## SrRhAl₅ [P4/mmm]
DFT (r2SCAN) results
nearest-neighbour Rh–Al distance: 2.56 Å
nearest-neighbour Sr–Al distance: 3.09 Å

## Tl₂HfBr₅Cl [I4mm]
r²SCAN+rVV10 results
Cl 3p orbital occupancy per atom: 5.4
band center ε_3p − E_VBM of occupied Cl states: -2.19 eV

## AgTaO₃ [P4/mbm]
DFT (r2SCAN) results
calculated E_gap: 2.09 eV

## (B2H4Br2)(H2) [P-1]
r²SCAN+rVV10 results
formation energy from the elements: -0.18 eV per atom

## BaSrCrAmO6 [C2/c]
r²SCAN+U results
nearest-neighbour Cr–O distance: 1.99 Å
nearest-neighbour Am–O distance: 2.13 Å
nearest-neighbour Sr–O distance: 2.62 Å
nearest-neighbour Ba–O distance: 2.75 Å

## KLiMnO2 [C2/m]
r²SCAN+U results
electric field gradient Vzz at K: -1.52 ×10²¹ V/m²
K quadrupolar asymmetry parameter ηQ: 0.63
magnitude of e²qQ/h at the K site: 2.22 MHz
highest nuclear quadrupole resonance frequency of potassium: 1.18 MHz
electric field gradient Vzz at Li: 0.095 ×10²¹ V/m²
Li quadrupolar asymmetry parameter ηQ: 0.82

## Mg₅Au₄Al₄ [I4/m]
DFT (r2SCAN) results
ε″ (interband, 3 eV): 8.3
ε″ (interband, 5 eV): 2.1

## CaY5Te6 [C2/m]
r²SCAN+rVV10 results
density of states at the Fermi level with spin-orbit coupling: 0.47 per eV per atom

## SrAlO(BO₃) [Pccn]
r²SCAN + SOC results
valence-band spin splitting Δv: 0.00 meV
VB spin-splitting coefficient α: 0.00 eV Å
conduction-electron spin splitting: 0.00 meV
k-linear conduction-band spin-splitting coefficient: 0.00 eV Å

## TiRu₃O₈ [Immm]
DFT (r2SCAN) results
plasma frequency: 1.99 eV
RMS Fermi velocity: 2.82 ×10⁵ m/s
ρλ: 37.6 ×10⁻¹⁶ Ω m²
lowest free-carrier plasma energy: 1.38 eV
highest plasma frequency ωp in any direction: 2.58 eV
ρλ product along the best axis: 25.9 ×10⁻¹⁶ Ω m²

## Mn₃Ni₁₂Ga [P4/mmm]
DFT (r2SCAN) results
electric field gradient Vzz at Ga: 0.04 ×10²¹ V/m²
Ga quadrupolar asymmetry parameter ηQ: 0.00
magnitude of e²qQ/h at the Ga site: 0.180 MHz
highest nuclear quadrupole resonance frequency of gallium: 0.090 MHz

## Li₂Mn₂(SO₄)₃ [C2/c]
r²SCAN+U results
Bader partial charge averaged over Li sites: 0.92 e
Bader partial charge averaged over Mn sites: 1.65 e
Bader partial charge averaged over S sites: 4.11 e
Bader partial charge averaged over O sites: -1.46 e

## Ca₄P [Pm3̄m]
r²SCAN+rVV10 results
logarithmic volume derivative of the magnetic moment: -0.35
inverse volume compressibility: 30.0 GPa

## CaLaAl₂ [Amm2]
DFT (r2SCAN) results
color coordinate L*: 78
CIELAB red-green coordinate a*: -5
b* (CIELAB color): -1
CIELAB chroma C*: 5

## Ni₂₄Pt₅ [I4̄3m]
DFT (r2SCAN) results
average Bader volume of Ni: 10.4 Å^3
average Bader volume of Pt: 16.7 Å^3

## SrBi2 [P21/m]
r²SCAN+rVV10 results
bulk modulus K: 32 GPa